DFT results

| Compound | Space group | Case | Theory | VBM depth below vacuum [eV] |
|---|---|---|---|---|
| Sc1 Si1 Te3 | P-31m | isolated sheet, 1L | LDA | 5.55 |
| Li2TeI6 | R-3 | sheet, 1 layer | LDA | 6.55 |
| Hg1 Mg1 S3 Zn1 | Imm2 | (0 1 0)-oriented surface, 4.0 Å thick film | r²SCAN | 6.10 |
| H1 K1 O1 | P2₁/c | (0 1 0)-oriented surface, 9.8 Å thick film | LDA | 4.35 |
| americium(III) chloride | P6₃/m | (0001)-oriented surface, 8.2 Å thick film | HSE06 | 7.59 |
| Sr2AsI | - | (11-20) film, about 9 Å thick (on the ordered crystal's own axes) | LDA | 3.71 |
| Sn2O3 | - | sheet | rev-vdW-DF2 | 5.54 |
| Ca2 Mg1 O3 | Immm | (0 1 0)-oriented surface, 11.6 Å thick film | GGA-PBEsol | 4.34 |
| β-strontium cyanamide | - | (10-10)-oriented surface, 3.4 Å thick film | r2SCAN+SOC | 4.04 |
| Hg1 In1 P1 Se1 | R3m | (11-20)-oriented surface, 12.6 Å thick film | HSE06 | 5.76 |
| Cs2OsO2Cl4 | I4/mmm | (100) surface, 14.4 Å film | r²SCAN | 6.12 |
| Ru3 Sb2 Ti2 | R3m | (11-20)-oriented surface, 4.4 Å thick film | HSE06 | 4.45 |